gaseous Hf(EtCp)(NMe2)2⁺, singlet, rearranged, cation of: bis(dimethylamido)(ethylcyclopentadienyl)hafnium; ωB97X-D3(BJ); Hirshfeld charge on the Hf atom: 0.68 e
molybdenum (110) surface, bare before adsorption, with 1.2 × 10¹⁴ Br atoms/cm² adsorbed, reaction Br(g) → Br(surface), 0.84 nm² surface cell; RPBE//r2SCAN+rVV10 (remark: r2SCAN+rVV10 missed its lab check); mean reaction energy (from zero up to this coverage): -3.45 eV
gaseous Ta(NH2)2, name: diamidotantalum; B2GP-PLYP-D3(BJ)//ωB97X-D3(BJ) (remark: not checked against measurements; spin-contaminated); vertical electron affinity: 0.00 eV; adiabatic electron affinity: 0.16 eV; anion vertical detachment energy: 0.33 eV
initially clean (100) surface of MgO after 0.7 O per nm² have each been replaced by 2 F, reaction O(surface) + 2 HF(g) → 2 F(surface) + H2O(g), 1.41 nm² surface cell; r2SCAN+rVV10 (remark: not checked against measurements); mean reaction energy (from zero up to this coverage): -1.49 eV
the gas-phase dissociation TaCl3(NEtMe) → TaCl2(NEtMe) + Cl; PBE0-D3(BJ)//ωB97X-D3(BJ) (remark: not checked against measurements; a ground state's spin is unsure); bond dissociation energy at 0 K: 4.71 eV
gas-phase reaction MoO2Br2 + SiF(OH)(OSiH3)2 → MoO2(OSiF(OSiH3)2)Br + HBr, second reactant: a molecular model of a silanol beside a fluoride; surface modeled: silica; ωB97M-V//ωB97X-D3(BJ) (remark: not checked against measurements); reaction enthalpy at 298 K: 5.2 kJ/mol; Gibbs energy of reaction at 100 °C and 1 bar: 26.9 kJ/mol; Gibbs energy of reaction at 200 °C and 1 bar: 32.8 kJ/mol; Gibbs energy of reaction at 300 °C and 1 bar: 38.7 kJ/mol; Gibbs energy of reaction at 400 °C and 1 bar: 44.5 kJ/mol
CH2C(OH)CHCO adsorbed on Rh(111); optB88-vdW//rev-vdW-DF2 (remark: the same calculation in rev-vdW-DF2 missed its lab check); adsorption energy (negative if bound): -2.94 eV; formation energy (against CH4(g), H2O(g) and H2(g)): 3.96 eV
gaseous SiMe3(dmae), name: (2-dimethylaminoethoxy)trimethylsilane; binary-encounter-Bethe (BEB) theory on Hartree-Fock orbitals with an ωB97M-V threshold (remark: not checked against measurements); total electron-impact ionization cross section at 70 eV: 25.6 Å²; total electron-impact ionization cross section at 100 eV: 25.1 Å²; total electron-impact ionization cross section at 200 eV: 20.0 Å²; total electron-impact ionization cross section at 500 eV: 11.8 Å²; total electron-impact ionization cross section at 1000 eV: 7.14 Å²
surface reaction cyclo[CH(SiI2)CHCHCHCH]* → cyclo[CH(SiI)CHCHCHCH]* + I* over the Si-terminated (10-12) plane of NbSi2; harmonic transition-state theory on rev-vdW-DF2 (remark: this method missed its lab check on barriers; a bond is so stretched that an adsorbate may be little more than its pieces); log10 of the forward rate constant in s⁻¹ (200 °C): 10.1; log10 of the forward rate constant in s⁻¹ (300 °C): 10.4; log10 of the forward rate constant in s⁻¹ (400 °C): 10.7
melt-quenched amorphous InGaZnO4 (quench rate 3 K/ps), Zn atom (neighbours O at 1.90, 1.93 and 1.96 Å; H at 1.73 Å; nearest metal In at 3.04 Å; 1.73 Å from the defect) at interstitial H (charge -1; as H on metal; nearest metals Zn at 1.7 Å, In at 1.8 Å, In at 2.8 Å, Ga at 3.3 Å and Zn at 3.5 Å); r²SCAN (remark: not checked against measurements; a learned potential made the glass; usually not the lowest form at this charge; without the cell's charged background, about 0.2 eV higher per unit of positive charge; with the core hole its sign may differ); initial-state Zn 1s binding-energy shift (relative to its element's mean in the defect-free film): 0.21 eV; initial-state Zn 1s binding-energy shift (relative to the same atom without the defect): 0.36 eV
gas-phase reaction WCl5⁻ → WCl4 + Cl⁻; ωB97M-V//ωB97X-D3(BJ) (remark: not checked against measurements); dissociation energy at 0 K: 2.64 eV
Si(100)-(2×1):F with one F per dimer atom, etch step (*Si)2(*SiF)SiF + H2O(g) → (*Si)2(*SiF)Si(OH) + HF(g) (H2O replacing F), 1.18 nm² surface cell; HSE06-D3(BJ)//r2SCAN+rVV10 (remark: r2SCAN+rVV10 missed its lab check on barriers); activation barrier (from the adsorbed state): 1.17 eV; transition-state energy (relative to the separated reactants): 0.65 eV; reverse barrier (from the adsorbed products): 0.86 eV
a-Si3N4 slab terminated by NH2 (4.3 nm⁻²) and NH (4.3 nm⁻²), reaction [CHO2]* + MoO2Cl2 → Cl* + [CHO2]MoO2Cl at a full inhibitor layer of HCOOH (bound by HCOOH + NH2* → CHO2* + NH3; 4.3 per nm²), less one molecule per cell,, 1.16 nm² supercell; r2SCAN+rVV10 (remark: an unconfirmed saddle; one patch of a glass that a learned potential made; the slab has a lower form); Bader charge of the reacting Si atom at the transition state: 3.06 e; Bader charge of the reacting O atom at the transition state: -1.24 e; Bader charge of the reacting Mo atom at the transition state: 2.57 e; Bader charge of the reacting Cl atom at the transition state: -0.72 e
free-standing (001) slab of polar orthorhombic (Pca21) HfO2 with 6 cation layers, c as the polar axis, (1×2) cell, adsorbates: 2 OH⁻ (positive face) and 2 H⁺ (negative face), defects per 52 Å² cell: 2 Dy_Hf and 1 V_O, dopant site: outermost cation layer at the negative polar face; r2SCAN+rVV10 (remark: not checked against measurements); solution energy (taking up bixbyite Dy2O3 and giving off monoclinic HfO2): -0.519 eV per Dy
gaseous SnCl3⁺, singlet, cation of: tin trichloride; ωB97X-D3(BJ); Sn-Cl distance (center to ligand): 2.215 Å; Cl-Sn-Cl angle: 120 degrees
single Sb atom on freestanding graphene containing a 21.8° tilt grain boundary composed of 5-7 rings; rev-vdW-DF2 on r2SCAN+rVV10 geometries (remark: the same calculation in r2SCAN+rVV10 missed its lab check); binding energy (at its deepest site, against the free atom, positive if bound): 0.19 eV; energy relative to the free atom (at the transition state for passing through): 7.33 eV; energy relative to an adatom on the pristine sheet (at its deepest site): -0.01 eV; energy relative to an adatom on the pristine sheet (at the transition state for passing through): 7.51 eV